First-principles data

PBEsol run on Mo2VC2 in R-3m, on the lattice of Ta2VC2 finished: ρλ figure of merit for c-axis transport = 9.940 10⁻¹⁶ Ω m²